DFT results

r2SCAN meta-GGA run on ZrNi on top of AlSb(001) finished: energy per unit interface area = 0.43 J m-2
r2SCAN meta-GGA run on Nb3Ir on top of β-Ga2O3(001) finished: energy per unit interface area = 1.53 J m-2
r2SCAN meta-GGA run on YZn on top of Cd2SeTe(001) finished: energy per unit interface area = -1.46 J m-2
r2SCAN meta-GGA run on Sc5Sn3 on top of Ge(001) finished: energy per unit interface area = -0.20 J m-2
r2SCAN meta-GGA run on ScSi on top of InAlP2(001) finished: energy per unit interface area = -0.01 J m-2
r2SCAN meta-GGA run on Na on top of Ge(001) finished: energy per unit interface area = -0.10 J m-2
r2SCAN meta-GGA run on Mo2B on top of In2AsP(001) finished: energy per unit interface area = 1.36 J m-2
r2SCAN meta-GGA run on Nb2AlC on top of 4H-SiC(000-1) finished: energy per unit interface area = 0.49 J m-2
r2SCAN meta-GGA run on TaB on top of GaN(0001) finished: energy per unit interface area = 1.44 J m-2
r2SCAN meta-GGA run on Zr on top of InAs(001) finished: energy per unit interface area = -1.51 J m-2
r2SCAN meta-GGA run on LaC2 on top of AlSb(001) finished: energy per unit interface area = 0.27 J m-2
r2SCAN meta-GGA run on ZrN on top of diamond(110) finished: energy per unit interface area = 4.33 J m-2
r2SCAN meta-GGA run on Tm on top of ZnSe(001) finished: energy per unit interface area = -2.98 J m-2
r2SCAN meta-GGA run on Pt5Ga3 on CdSe(0001) finished: energy per unit interface area = 0.62 J m-2
r2SCAN meta-GGA run on ZrSi on top of Si(001), with Ge segregated at the interface finished: energy per unit interface area = 1.59 J m-2
r2SCAN meta-GGA run on Rh2Ge on top of ZnO(000-1) finished: energy per unit interface area = 1.42 J m-2
r2SCAN meta-GGA run on NiAs on diamond(110) finished: energy per unit interface area = 4.08 J m-2
r2SCAN meta-GGA run on Rh2P on top of Si(111) finished: energy per unit interface area = -0.26 J m-2
r2SCAN meta-GGA run on Hf2Si on top of Si(001), with La segregated at the interface finished: energy per unit interface area = 0.77 J m-2
r2SCAN meta-GGA run on TiSi2 on top of InGaAs2(110) finished: energy per unit interface area = 1.34 J m-2
r2SCAN meta-GGA run on W2B on top of O-terminated diamond(001) finished: energy per unit interface area = -1.38 J m-2
r2SCAN meta-GGA run on HfMo2 on top of GaAs(001) finished: energy per unit interface area = 0.30 J m-2
r2SCAN meta-GGA run on YGa2 on top of O-terminated diamond(110) finished: energy per unit interface area = -2.56 J m-2
r2SCAN meta-GGA run on NbB on top of InGaP2(001) finished: energy per unit interface area = 1.17 J m-2